Task: estimate the HISS result for an O vacancy with 2 neighboring O replaced by 2 N, near the a-SiO2/a-InGaZnO4 interface (3.3 Å into the amorphous InGaZnO4 from interface 1) (remark: one site in one model; a metastable level in HSE06; the same calculation in HSE06 missed its lab check).
Answer: thermodynamic transition level ε(+1/0) relative to the valence band maximum of amorphous InGaZnO4 1.93 eV

Q: What does TASK give for substitutional Sn on an Ga site with added F near the amorphous Al2O3/amorphous InGaZnO4 interface (0.6 Å into the amorphous InGaZnO4 from interface 1) (remark: one site in one model; one charge is only metastable; the passivant doesn't stay bonded at the defect; includes a wider rearrangement of the stack; involves a charge at which the stack's own anions bond to each other; its depth differs with its charge; the same calculation in HSE06 missed its lab check)?
A: The thermodynamic transition level ε(+2/0) relative to the valence band maximum of amorphous InGaZnO4 is -1.12 eV.

Q: What does HISS give for indium substituting for hafnium near the interface of amorphous HfO2 on amorphous InGaZnO4 (1.5 Å into the amorphous HfO2 from interface 1, at a site bonded to 6 O) (remark: one site in one model; a metastable level in HSE06; the same calculation in HSE06 missed its lab check)?
A: The thermodynamic transition level ε(0/-1) relative to the valence band maximum of amorphous InGaZnO4 is 1.55 eV.